Crystal; Symmetry; Functional; Remark; Energy of mixing from CaTiO3 and CaZrO3 in the Imma structure [meV/atom]
TiZrCa2O6; C2/m; rigid-ion Morse (force field); doubtful: the cell and its end members may not have kept one structure; 6.992